First-principles data

Crystal & Symmetry & Method & Result \\
\hline
NaSrP & P-62m & PBE & calculated electronic band gap 1.25 eV \\
RbFeCl4 & Cmcm, No. 63 & r2SCAN+U & magnetic moment 0.00 μB per atom \\